CoNiTi$_2$O$_6$ [R3] by optB88-vdW+U (remark: not the ground state; doubtful: it includes the strain energy of another functional's geometry) -> mixing energy relative to NiTiO$_3$ and CoTiO$_3$ in the R-3 structure 1.464 meV atom⁻¹